Simulation summary

DFT (LDA) gives a (001) superlattice of perovskite SrTiO3 and BaZrO3 (3 and 1 cation planes in turn, stress-free) (remark: not checked against measurements) an energy of formation from the perovskites, 0.75 SrTiO₃ + 0.25 BaZrO₃ of 109.2 meV per formula unit.